Simulation summary

- LaAu2 [Imma, No. 74], V_Au×, 24-atom simulation cell: revPBE DOS near E_F (about ±0.4 eV) 0.738 states/eV per atom
- In2GaAl2P5 [Cm, No. 8], (010) slab, film thickness 6.0 Å: HSE06@PBE IP 5.9 eV